First-principles data

formula; symmetry; case; method; calculated band-gap energy [eV]; observed
InTlN2; Cm; -; DFT (LDA); 0.0; -
tetragonal barium titanate; -; -; DFT (LDA); 1.8; band gap = 3.26 eV (tetragonal, 298 K)
CsCl-type RuTi; -; at 10 GPa; DFT (PBEsol); 0.0; RuTi (B2, Pm-3m) at ambient pressure: band gap = 0 eV (a metal, no gap)
NiMn2Fe; P4/mmm; -; DFT (PBE); 0.0; -